rev-vdW-DF2 gives MeCp-precovered Ir(111) (1.9 ligands/nm²) with adsorbed CH3CH2I (in-plane cell area 1.61 nm²) a shortest I-Ir distance (adsorbate I, surface Ir) of 2.67 angstrom, a C–H bond length in the adsorbate of 1.10 angstrom, a C–C bond length in the adsorbate of 1.51 angstrom and a C–I bond length in the adsorbate of 2.22 angstrom.